Simulation summary

O vacancy near the interface of SiO$_{2}$ on strain-relaxed Si$_{0.25}$Ge$_{0.75}$(001), 0.0 Å into the amorphous SiO2 from interface 1 by DFT-HSE06 (remark: one site in one model; one charge is only metastable; this method missed its lab check) → energy of the 0/-1 transition level relative to the valence-band edge of Si$_{0.25}$Ge$_{0.75}$ 3.31 eV, energy of the 0/-2 transition level relative to the valence-band edge of Si$_{0.25}$Ge$_{0.75}$ 2.20 eV, energy of the -1/-2 transition level relative to the valence-band edge of Si$_{0.25}$Ge$_{0.75}$ 1.09 eV
w-aluminum nitride, Ti$_\text{Al}$-O$_\text{N}$ complex, charge -1, C1 symmetry, atom: the defect's O, with 3 Al and 1 Ti as neighbours by RPBE at r2SCAN's lattice → highest local vibrational mode (LVM) frequency with only this atom allowed to move 605 cm^-1
Ag at the coincidence interface of Mo(110) with bcc Ta(110), one solute atom per 0.63 nm², matched at 9:8 surface cells, rotated by 19.5°, Ta strained by 1.1% and 1.1% by RPBE (remark: the same calculation in r2SCAN missed its lab check; an idealized interface, with no sites tried inside the Ta; an atom of the conductor has entered the other material) → effect of solute on work of separation, per solute atom, Rice-Wang (positive = cohesion-enhancing, negative = embrittling), Ta-side fracture surface carrying the solute -2.87 eV
reaction 1/2 [NiCl2]2(g) + 1/3 B2H6(g) → Ni(s) + 2/3 BCl3(g) + H2(g) by rev-vdW-DF2 (remark: this method missed its lab check, putting depositions too far uphill) → electronic reaction energy ΔE$_{r}$ -1.82 eV, ΔG$_{rxn}$ (200 °C, each gas at 1 bar) -2.20 eV, ΔG$_{rxn}$ (300 °C, each gas at 1 bar) -2.26 eV, ΔG$_{rxn}$ (400 °C, each gas at 1 bar) -2.32 eV
bare C54-TiSi2(001), O atom (in Cl2MoO; bonded to Mo, and to Si and Ti of the surface) of reacted MoOCl4 (split into Cl2Mo (on Si and Ti), O (on Si and Ti) and 2 × Cl (on Ti)), coverage 0.64 per nm² by PBEsol ΔSCF on r2SCAN+rVV10 geometries (remark: its lab check passed, but had no case like this; the thin slab distorts; the surface is metastable, as it has a lower form; other products may be lower) → O 1s core-level binding energy relative to E$_{F}$ (calibrated against one experimental peak) 530.45 eV
nitrogen substituting for oxygen in amorphous gallium zinc oxide with Ga:Zn = 1:5, at an O site originally bonded to Zn at 1.85 Å, Zn at 1.94 Å, Zn at 2.02 Å, Zn at 2.44 Å by DD-PBE0 (remark: a learned potential made the glass; not checked against measurements, and a related check on crystals missed; a single hole may be bound too weakly; one site in one model; includes a lasting rearrangement of the glass) → (+/0) CTL below the CBM 1.15 eV
Cl-for-Si substitution at the Ru(0001)/Si-terminated CoSi$_{2}$(111) CSL interface, substituting for Si 1.0 Å from the interface plane, one solute atom per 0.86 nm², matched at 7:13 surface cells, rotated by 5.2°, Ru strained by 2% and 2% by DFT-r2SCAN (remark: not checked against measurements; an idealized interface, with no sites tried inside the Ru) → segregation energy from substitutional solution in the CoSi$_{2}$ bulk (negative when the solute is bound) -0.43 eV
the aqueous cleavage of the Si-N bond of SiF2-NH in the ring SiF2NH(SiH2NH)3 (a cluster model of silicon nitride) by HF with H3O⁺, 3 further explicit waters, etchant at 1 mol/L, its parts already together, associative path by PBE0-D3(BJ)/SMD//B3LYP-D4 (remark: this method missed its lab check; another path, with a much lower barrier, may be taken instead; ωB97M-V's Si-N barriers are far below those from measured etch rates) → overall free-energy barrier ΔG‡ (25 °C, largest climb from the reactants or any earlier minimum) 35.7 kJ/mol, decadic logarithm of the Eyring–Polanyi rate per bond in s⁻¹ at 25 °C with the pre-formed etchant complex at 1 mol dm⁻³ 6.5
In-Ga-Zn oxide (amorphous, 3:2:1 metal atomic ratio), Ga atom (bonded to 4 O; 3.96 Å from the defect) at an O vacancy holding one H (charge +1; as H on metal; the missing O was bonded to 1 In, 1 Ga and 2 Zn; nearest metals In at 2.0 Å, Zn at 2.1 Å, Zn at 2.3 Å, Ga at 2.5 Å and In at 3.6 Å) by HSE06 on r2SCAN geometries (remark: such values missed their lab check; a learned potential made the glass; includes a lasting rearrangement of the glass) → NQCC C_Q for Ga-71 -16.2 MHz
the reaction Co(iPr-dad)2* → Co(CH3CH(CH3)NCHCNCH(CH3)CH3)(iPr-dad)* + H* on Co/Si-terminated CoSi(100) precovered with 3.8 I per nm², 1.56 nm² cell, iPr-dad: 1,4-diisopropyl-1,4-diazabutadiene by rev-vdW-DF2 (remark: this method missed its lab check on clean surfaces' barriers; the search may have missed a lower arrangement of the layer) → forward barrier E$_{a}$,fwd, referenced to the adsorbed reactant 0.87 eV
reaction CHCHCHCC* + O* → CCHCHCC* + OH* on the Ir(100) surface by RPBE//rev-vdW-DF2 (remark: a lower minimum lies just before the saddle) → reaction barrier referenced to the separately adsorbed reactants 0.60 eV
Ru(tmm)(CO)3 adsorbed on Ru(10-15) precovered with 8.9 CO per nm², 1.69 nm² cell, tmm: trimethylenemethane by optB88-vdW//rev-vdW-DF2 (remark: the same calculation in rev-vdW-DF2 missed its lab check on clean surfaces; an adsorbed state may be short-lived) → adsorption energy ΔE$_{ads}$ (exothermic negative) -2.52 eV
Ir atom dissolved interstitially in amorphous Si$_{4}$O$_{5}$N$_{2}$, charge +2, mean over cells' lowest sites by DFT-r2SCAN (remark: a learned potential made the glass) → net Bader charge of Ir 0.61 e, total magnetisation 1 μ_B
theta-aluminum oxide, Hf$_\text{Al}$-Ga$_\text{Al}$ complex, charge 0, spin 1/2, on the Al site with 4 O at a mean 1.77 Å and the Al site with 6 O at a mean 1.93 Å, about C1 symmetry, nucleus: O with 2 Al at 1.77 to 1.83 Å and 1 Hf at 2.03 Å, 2.03 Å from the atom with the most spin by r2SCAN on HSE06 geometries (remark: this charge is never the stable one; in a test radical the isotropic part was over 25% off the all-electron value) → isotropic part of the ¹⁷O hyperfine tensor -32.3 MHz, ¹⁷O anisotropic HFCC A$_{aniso}$ (A∥ = A$_{iso}$ + 2A_aniso) -7.20 MHz
SiGe (F-43m) with N on 0.926% of the Ge sites (2.2×10²⁰ cm⁻³), ordered alloy, periodic array of neutral dopants, at the undoped r2SCAN lattice, site symmetry 3m, no spin-orbit coupling by LAK on r2SCAN geometries (remark: not checked against measurements; other states lie between the host-like edges) → calculated doped-minus-undoped band gap difference using the host-like band edges -0.004 eV
clean (110) surface of molybdenum, surface Mo atom (bonded to H and 10 Mo, and to Si of the adsorbate; level with the adsorbate-free surface's top heavy atom; one of 2 alike) beside intact adsorbed SiH3, coverage 0.89 per nm² by PBEsol ΔSCF on r2SCAN+rVV10 geometries (remark: its lab check passed, but had no case like this; at best metastable, as a reacted form is lower) → Mo 3d5/2 core-level binding energy relative to E$_{F}$ (calibrated against one experimental peak) 227.65 eV, Mo 3d5/2 core-level shift with respect to the substrate line -0.25 eV
clean (100) surface of copper, surface Cu atom (bonded to 8 Cu, and to N of the adsorbate; 0.2 Å above the adsorbate-free surface's top heavy atom; one of 2 alike) beside intact adsorbed SiMe2(NMe2)2, coverage 0.99 per nm² by PBEsol ΔSCF on r2SCAN+rVV10 geometries (remark: its lab check passed, but had no case like this) → Cu 2p3/2 core-level binding energy relative to E$_{F}$ (calibrated against one experimental peak) 932.37 eV, Cu 2p3/2 core-level shift with respect to the substrate line -0.44 eV
NiCl_ad on the NiAl(110) facet terminated by both Al and Ni in the presence of 12.8 preadsorbed aluminum atoms per nm², 0.94 nm² cell by rev-vdW-DF2 → q$_{ads}$ (Bader) -2.42 e, ΔΦ$_{ads}$ 0.35 eV, top harmonic vibrational frequency of the adsorbed species 299 cm^-1
Mg:HfO$_{2}$, monoclinic P21/c, with Mg on 3.12% of cation sites, compensating V_O on 1.56% and uncompensated V_O on 1.56% of O sites, stress-free, one quasi-random Hf31MgO62 cell by DFT-r2SCAN (remark: not checked against measurements) → relative energy (polar Pca2_1 phase = 0) -54.3 meV per formula unit
As dangling bond (backed by two Ga) with Se in place of the As near the interface of Al2O3 on As-terminated GaAs(001), 0.7 Å into the GaAs from interface 1, the upper As-terminated (001) face of GaAs against Al2O3 by DFT-HSE06 (remark: one site in one model; this method missed its lab check) → isotropic As-75 hyperfine coupling constant of the atom with the largest spin density, charge state +1 123.4 MHz
DB_In (back bonds to 2 P + 1 O) near the Al$_{2}$O$_{3}$/InP interface on the In-terminated (001) face of InP, 0.4 Å into the InP from interface 2, the lower cation-terminated (001) face of InP against Al2O3, total charge 0, reaction: In• + NH3 → In-NH2 + H by r2SCAN+rVV10 (remark: one path at one site in one model; the released atom ends up bonded, not free; not checked against measurements) → energy at the top of the minimum-energy path relative to the unreacted neutral dangling bond and isolated NH$_{3}$ 0.96 eV, E$_{FS}$ relative to neutral DB + NH$_{3}$(g) 0.23 eV
perovskite BaTiO3 with 2 N for O and 1 O vacancy in 8 formula units, lowest arrangement found, stress-free, space group P1 by HSE06 on r2SCAN+rVV10 geometries (remark: not checked against measurements) → calculated bandgap 3.0 eV
orthorhombic Hf0.5Zr0.5O2(100) on amorphous SiO2, Hf atom (bonded to 5 O at 1.97 to 2.09 Å; 3.8 Å from the defect's centre; 1.5 Å into the orthorhombic Hf0.5Zr0.5O2 from the interface) at an O vacancy with added N (charge +5; 1.0 Å into the amorphous SiO2 from the interface) in a stack by HSE06 ΔSCF (remark: atoms' shifts narrowly missed their lab check; one small model of the interface; the alloy is an ordered stand-in; includes a wider rearrangement of the stack; atoms move off their sites; the passivant doesn't stay bonded at the defect; the frozen core made Hf's shifts 21% too large in test molecules) → Hf 4f core-level binding-energy shift relative to the mean line inside the defect-free orthorhombic Hf$_{0.5}$Zr$_{0.5}$O$_{2}$ 1.07 eV
wurtzite GaN [P63mc], Li on Ga's site next to Si on Ga's site, charge +1, spin 1, about C1 symmetry, nucleus: Li with 4 N at 1.93 to 2.31 Å, part of the defect, 2.23 Å from the atom with the most spin by DFT-HSE06 → spin-up minus spin-down p occupation in the atom's PAW sphere 0.006 electrons
W_Ti in a-TiB$_{2}$, mean over sites by DFT-r2SCAN (remark: not checked against measurements; a learned potential made the glass; sites were chosen for an easy hop of the host's atom) → energy barrier for hopping into an adjacent Ti vacancy 2.66 eV
In-Ga-Zn oxide (amorphous, 1:2:1 metal atomic ratio), O atom (bonded to 2 In, 1 Ga and 1 Zn; to 2 In and 1 Ga without the defect; 3.69 Å from the defect) at an O vacancy holding one H (charge +1; as H on metal; the missing O was bonded to 2 Ga and 1 Zn; nearest metals Ga at 1.7 Å, Zn at 2.2 Å, Ga at 2.9 Å, Ga at 3.0 Å and Zn at 3.3 Å) by DFT-r2SCAN (remark: such values missed their lab check; a learned potential made the glass; includes a lasting rearrangement of the glass) → ¹⁷O quadrupole coupling constant (C_Q) 2.66 MHz, asymmetry η$_{Q}$ of the quadrupole coupling tensor 0.76
transition state of the gas-phase protolysis Pt(MeCp)(CH3)3 + (CH3)2NNH2 → Pt(CH3N(CH3)NH)(MeCp)(CH3)2 + CH4, singlet path by ωB97X-D3(BJ) → absolute frequency of the imaginary mode 1557 cm^-1, net Hirshfeld charge on the first reactant moiety -0.09 e
third transition state for Si–N bond cleavage by aqueous H$_{3}$PO$_{4}$ in the silicon nitride cluster model SiF$_{3}$-NHSiH$_{3}$, 6 further explicit waters, etchant at 1 mol/L, associative path; at this point: Si-O forms by B3LYP-D4/C-PCM → distance between the central Si and the leaving N 1.909 Å, imaginary-mode frequency ν$_{i}$ (magnitude) 81 cm^-1, forming Si–O bond distance 3.068 Å, angle between the incoming and leaving groups at the reaction center 91 °
single Mo adatom at a triangular-microfacet step edge (B step) on the (0001) face of Os by r2SCAN+rVV10 → closest Os contact distance at the base of the step 2.47 Å, Bader atomic charge at the step foot 0.65 e, Hirshfeld local magnetic moment magnitude at the bottom of the step 0.00 μ_B
bare Al(111), band of the Al-O stretch of O bonded to Al and Mo (mixed with the antisymmetric Al-O stretch of O bonded to three Al; one mode per cell) at the reacting site after the step MoO2Cl2 → MoOCl2* + O*, 1.1 nm² cell by r2SCAN+rVV10 (remark: the product may have lower forms) → bond length averaged over the stretching bonds 1.786 Å, Cartesian harmonic force constant k coupling the two atoms along their bond 12.8 eV/Å², weight of the assigned motion in the band 52 %
hydroxylated MgO(111), with 13.1 bridging OH per nm², after adsorbing 2.2 HCl per nm², reaction HCl(g) → HCl(surface, split or whole), 0.92 nm² cell by HSE06//r2SCAN+rVV10 (remark: not checked against measurements) → mean differential reaction energy over the range from zero to this coverage -0.73 eV, average reaction energy from 1.1 per nm² to this coverage -0.53 eV
complex of Sn(C$_{2}$H$_{5}$)Cl with Al(C$_{2}$H$_{5}$)$_{2}$Cl formed when SnCl$_{2}$ and Al(C$_{2}$H$_{5}$)$_{3}$ exchange ligands in the gas phase, singlet by ωB97X-D3(BJ) → scissile Sn–Cl bond distance 2.61 Å, Mayer bond order (MBO) of the Sn–Cl bond cleaved during the reaction 0.50, scissile Al–C bond distance 3.92 Å, Mayer bond order (MBO) of the Al–C bond cleaved during the reaction 0.00, Sn–C separation for the bond created by the reaction 2.17 Å, Mayer bond order of the Sn–C bond formed in the reaction 1.02